- LiAgH2 (lithium silver hydride) (Pmn21, no. 31): PET-MAD-S 1.6+D3(BJ) (machine-learned potential) (remark: without LO-TO splitting) highest phonon wavenumber at q = 0 (without LO–TO splitting) 1165 cm⁻¹
- GeSi7 (Pmm2, no. 25), under an applied pressure of 4 GPa: LDA (remark: without LO-TO splitting) highest phonon wavenumber at q = 0 (without LO–TO splitting) 533 cm⁻¹
- Pt-Al compound PtAl (P-6m2, no. 187): PBE (remark: without LO-TO splitting) highest phonon wavenumber at q = 0 (without LO–TO splitting) 311 cm⁻¹
- Sc3SbSe3Te3 (Pm, no. 6): PBE+D3(BJ) (remark: without LO-TO splitting) highest phonon wavenumber at q = 0 (without LO–TO splitting) 267 cm⁻¹
- omega-Nb: GFN1-xTB (tight binding) (remark: without LO-TO splitting) highest phonon wavenumber at q = 0 (without LO–TO splitting) 143 cm⁻¹
- MgZnO2 (magnesium zinc oxide) (P3m1, no. 156): RPBE (remark: without LO-TO splitting) highest phonon wavenumber at q = 0 (without LO–TO splitting) 510 cm⁻¹
- Sc4GaN5 (scandium gallium nitride) (Immm, no. 71): SevenNet-0 (machine-learned potential) (remark: without LO-TO splitting) highest phonon wavenumber at q = 0 (without LO–TO splitting) 667 cm⁻¹
- BaCdAsF (P4/nmm, no. 129), uniaxial strain ∥ [001]: +2%: PBEsol (remark: without LO-TO splitting) highest phonon wavenumber at q = 0 (without LO–TO splitting) 249 cm⁻¹
- LiCaAgAl (F-43m), at 5 GPa: PBEsol (remark: without LO-TO splitting) highest phonon wavenumber at q = 0 (without LO–TO splitting) 343 cm⁻¹
- Sn4Ge9Pb3 (P3m1, no. 156): PET-OMAD-S (machine-learned potential) (remark: without LO-TO splitting) highest phonon wavenumber at q = 0 (without LO–TO splitting) 250 cm⁻¹
- Cs2TlBiF6 (Fm-3m): LDA (remark: without LO-TO splitting) highest phonon wavenumber at q = 0 (without LO–TO splitting) 470 cm⁻¹
- alpha-GeTe (R3m, no. 160), (0001) in-plane biaxial strain of -2%: PBE (remark: without LO-TO splitting) highest phonon wavenumber at q = 0 (without LO–TO splitting) 156 cm⁻¹; vs experiment: unstrained GeTe (rhombohedral, R3m): highest zone-centre phonon = 122 cm⁻¹ (A1 mode, Raman)
- Na2Li2TeSe (R3m, no. 160): SevenNet-0 (machine-learned potential) (remark: without LO-TO splitting) highest phonon wavenumber at q = 0 (without LO–TO splitting) 248 cm⁻¹
- hcp Mg (P63/mmc), -3.6% biaxial strain in the (11-20) plane: rSCAN (remark: without LO-TO splitting) highest phonon wavenumber at q = 0 (without LO–TO splitting) 285 cm⁻¹; vs experiment: unstrained Mg (hcp, P63/mmc): highest zone-centre phonon = 7.23 THz (290 K, Γ3+ mode, from force-constant fit to measured phonon data)
- Al2AsSb (P3m1, no. 156), uniaxial strain ∥ [1-100]: +4.5%: PET-OMat-S (machine-learned potential) (remark: without LO-TO splitting) highest phonon wavenumber at q = 0 (without LO–TO splitting) 338 cm⁻¹
- WMoTe4 (tungsten molybdenum telluride) (P-6m2, no. 187): LDA (remark: without LO-TO splitting) highest phonon wavenumber at q = 0 (without LO–TO splitting) 295 cm⁻¹